First-principles data

the gas-phase reaction NbCl5(AsH3) → NbCl5 + AsH3 | PBE0-D3(BJ) | Nb-As distance to the leaving ligand in the reactant: 2.823 Å | total Wiberg-Mayer bond order to the leaving ligand: 0.39 | relaxed force constant of the bond that breaks: 60 N/m | Bader charge on the leaving ligand in the reactant: 0.17 e | electronic dissociation energy to unrelaxed fragments: 86 kJ/mol